Computed values

Within DFT (PBE), PbGeZr2O6 (P4/mmm) (remark: doubtful) is found to have a directional harmonic mean hole mass ⟨1/mh*⟩⁻¹ of 1.787 m_0.